Computed values

Ti2Fe3S4 (Cm, no. 8) was studied in DFT (r2SCAN) (remark: doubtful), where its density of states within about 0.4 eV of the Fermi level equals 0.427 states/eV per atom, its spin polarisation near the Fermi level equals -46.72 %, its highest zone-centre vibration of the computed cell equals 377.3 cm⁻¹ and its largest spin moment on one atom equals 2.982 μB.
Within rev-vdW-DF2+SOC, Ta3TiV2Cu2 (Pmm2, no. 25) is found to have a density of states within about 0.4 eV of the Fermi level of 1.155 states/eV per atom, a largest spin moment on one atom of 0.349 μB and a largest orbital moment on one atom, in size of 0.017 μB.
AgSe (C2/m, no. 12) was studied in hybrid DFT (HSE06) (remark: doubtful: it relaxed to a cell whose proportions differ from the given one's by over 8%), where its density of states within about 0.4 eV of the Fermi level equals 0.197 states/eV per atom.
In4AsP3 (Pm-3m, no. 221) was studied in DFT (PBEsol), where its density of states within about 0.4 eV of the Fermi level equals 0.492 states/eV per atom and its energy of mixing from InP and InAs in the Fm-3m structure equals 9.853 meV/atom.
Sc2ZrTiCu8 (I4/mmm, no. 139) was studied in PBEsol+SOC, where its density of states within about 0.4 eV of the Fermi level equals 0.449 states/eV per atom, its largest spin moment on one atom equals 0.389 μB and its largest orbital moment on one atom, in size equals 0.007 μB.
Within DFT-LDA, MnFe2Al3 (Cmmm, no. 65) is found to have a density of states within about 0.4 eV of the Fermi level of 0.847 states/eV per atom and a largest spin moment on one atom of 2.305 μB.
Ag3Pd5Ni2 (Pm) was studied in DFT-LDA, where its density of states within about 0.4 eV of the Fermi level equals 1.181 states/eV per atom, its spin polarisation near the Fermi level equals -29.29 % and its largest spin moment on one atom equals 0.637 μB.
Within DFT (PBEsol), IrSi2 (Cmce, no. 64) is found to have a density of states within about 0.4 eV of the Fermi level of 0.244 states/eV per atom, a shear modulus (Hill average) of 83.75 GPa, a Young's modulus (Hill average) of 221.8 GPa, a Poisson's ratio (Hill average) of 0.324, a longitudinal speed of sound in a polycrystal of 5.853 km/s and a transverse speed of sound in a polycrystal of 2.985 km/s.